Simulation summary

crystal; space group; case; functional; remark; total magnetic moment per atom [μ_B/atom]; experiment
PdCo; #12; -; DFT-PBEsol; -; 1.1; PdCo (phase not stated): saturation moment per atom 1.16 μB
Ba₂TiRuO₆; #12; at the lattice parameters of Ba₂PbRuO₆; DFT-PBE; -; 0.2; -
CoSb₂Te₄; -; nanosheet, under an in-plane biaxial strain of +0.75%; DFT-PBE; -; 0.2; -
FeNi₂Ge; #123; under biaxial strain of -2% in the (001) plane; LDA (VWN); not the ground state; 0.6; -
Mo₃VTe₈; #187; -; DFT (r2SCAN); -; 0.1; -
Ca₃RhFeO₆; #167; -; DFT (r2SCAN); -; 0.0; -
BaP2V2O8; P-3; -; DFT (r2SCAN); -; 0.0; -
Fe₂CoCu; #65; -; TPSS; -; 1.6; -
Rb₅Mn₃O₆; #122; -; PBE+U; -; 1.0; -
monoclinic NaNiO₂; -; -; LDA+U; not the ground state; 0.0; -
MnSe; #225; -; DFT-PBEsol; not the ground state; 2.2; -
Pb₂FeTaO₆; #123; applied [110]–[001] shear of +1.8%; DFT-PBEsol; not the ground state; 0.4; -
CrNbTe₄; #10; at the lattice parameters of CrVTe₄; DFT (LDA); -; 0.4; -
CaAgCrF6; P-31c; -; PBE+U; -; 0.3; -
MnFe₄O₇; #15; -; DFT (r2SCAN); -; 0.0; -
Fe₂PtNi; #25; under biaxial strain of -1% in the (010) plane; DFT (LDA); -; 1.5; -